Calculated properties

(100)-oriented ordered Ga₀.₈Al₀.₂P surface (I-4m2, No. 119), slab thickness = 7.8 Å; RPBE (remark: doubtful: it includes the strain energy of another functional's geometry); γ_surf: 0.7 J/m^2